Calculated properties

crystal  symmetry  theory  result
Sr6TiRu2O12  C2/m  r²SCAN  elastic constant (C46) 0.0 GPa
Y4NiSn8  Pmm2, no. 25  r²SCAN  elastic constant (C44) 41.7 GPa; elastic constant (C55) 38.0 GPa; elastic constant (C66) 56.4 GPa
TaCoAu  Cmcm, no. 63  r²SCAN  elastic constant (C11) 261 GPa; elastic constant (C12) 138 GPa; elastic constant (C13) 156 GPa; elastic constant (C22) 305 GPa; elastic constant (C23) 159 GPa; elastic constant (C33) 278 GPa
ZrTiMn  Imma, no. 74  r²SCAN  elastic constant (C44) 50.9 GPa; elastic constant (C55) 45.9 GPa; elastic constant (C66) 42.0 GPa
Mn3Fe  Immm, no. 71  r²SCAN  elastic constant (C11) 120 GPa; elastic constant (C12) 64.9 GPa; elastic constant (C13) 74.5 GPa; elastic constant (C22) 161 GPa; elastic constant (C23) 28.1 GPa; elastic constant (C33) 214 GPa
TaVAl  Amm2, no. 38  r²SCAN  elastic constant (C11) 330 GPa; elastic constant (C12) 109 GPa; elastic constant (C13) 106 GPa; elastic constant (C22) 278 GPa; elastic constant (C23) 114 GPa; elastic constant (C33) 304 GPa
Cu6AuSi2  C2/m, no. 12  r²SCAN  elastic constant (C46) 14.4 GPa
Bi4CoFe3O12  P1, no. 1  r²SCAN+U  elastic constant (C24) -29.7 GPa; elastic constant (C25) 15.2 GPa; elastic constant (C26) 17.4 GPa; elastic constant (C34) -8.1 GPa; elastic constant (C35) 14.2 GPa; elastic constant (C36) 20.8 GPa
NdAg2Si2  I4/mmm, no. 139  r²SCAN  elastic constant (C11) 173 GPa; elastic constant (C12) 55.9 GPa; elastic constant (C13) 72.8 GPa; elastic constant (C33) 174 GPa; elastic constant (C44) 75.9 GPa; elastic constant (C66) 54.3 GPa
CdZnO2  P21, no. 4  r²SCAN  elastic constant (C44) 40.1 GPa; elastic constant (C55) 5.9 GPa; elastic constant (C66) 28.7 GPa; elastic constant (C15) -30.3 GPa; elastic constant (C25) -15.5 GPa; elastic constant (C35) -15.1 GPa
Sr2CuGe2Si  Fmmm, no. 69  r²SCAN  elastic constant (C11) 158 GPa; elastic constant (C12) 20.0 GPa; elastic constant (C13) 35.1 GPa; elastic constant (C22) 101 GPa; elastic constant (C23) 19.4 GPa; elastic constant (C33) 157 GPa
HfSn2  P6222  r²SCAN  elastic constant (C11) 194 GPa; elastic constant (C12) 48.8 GPa; elastic constant (C13) 45.9 GPa; elastic constant (C33) 251 GPa; elastic constant (C44) 42.0 GPa
CaBiO3  R3, no. 146  r²SCAN  elastic constant (C11) 178 GPa; elastic constant (C12) 94.2 GPa; elastic constant (C13) 62.9 GPa; elastic constant (C33) 119 GPa; elastic constant (C44) 50.3 GPa; elastic constant (C14) -3.0 GPa
CaTi4O8  P-1, no. 2  r²SCAN+U  elastic constant (C24) 4.8 GPa; elastic constant (C25) -3.3 GPa; elastic constant (C26) 24.3 GPa; elastic constant (C34) 2.2 GPa; elastic constant (C35) -3.5 GPa; elastic constant (C36) 3.3 GPa
Cs2B12I12  R-3, no. 148  r²SCAN+rVV10  elastic constant (C15) -1.2 GPa
V2MoB4  Immm, no. 71  r²SCAN  elastic constant (C44) 224 GPa; elastic constant (C55) 230 GPa; elastic constant (C66) 265 GPa
KPrGeSe4  P21, no. 4  r²SCAN+rVV10  elastic constant (C44) 9.8 GPa; elastic constant (C55) 13.7 GPa; elastic constant (C66) 13.4 GPa; elastic constant (C15) -8.3 GPa; elastic constant (C25) 0.7 GPa; elastic constant (C35) 2.0 GPa
KPtO3  R-3, no. 148  r²SCAN  elastic constant (C15) 8.1 GPa
CaAs2P  P-1, no. 2  r²SCAN  elastic constant (C45) -4.3 GPa; elastic constant (C46) -3.7 GPa; elastic constant (C56) 10.7 GPa
Co7Ge  Pmm2, no. 25  r²SCAN  elastic constant (C11) 379 GPa; elastic constant (C12) 122 GPa; elastic constant (C13) 124 GPa; elastic constant (C22) 339 GPa; elastic constant (C23) 163 GPa; elastic constant (C33) 316 GPa
Ga2AlAsTe3  Cm, no. 8  r²SCAN+rVV10  elastic constant (C46) 6.0 GPa
Cs2KSmCl6  Fm-3m, no. 225  r²SCAN+rVV10  elastic constant (C11) 51.2 GPa; elastic constant (C12) 5.0 GPa; elastic constant (C44) 4.0 GPa
K2BaCu(NO2)6  Fmmm, no. 69  r²SCAN  elastic constant (C44) 2.5 GPa; elastic constant (C55) 0.2 GPa; elastic constant (C66) 2.8 GPa
Ag9Si2O8(NO3)  P1, no. 1  r²SCAN  elastic constant (C11) 106 GPa; elastic constant (C12) 75.1 GPa; elastic constant (C13) 83.9 GPa; elastic constant (C22) 86.1 GPa; elastic constant (C23) 76.4 GPa; elastic constant (C33) 129 GPa